Cs2Zn3I8 in Cm, no. 8 by r²SCAN+rVV10 → first-neighbor distance r(Zn–I) 2.53 angstrom, first-neighbor distance r(Cs–I) 3.88 angstrom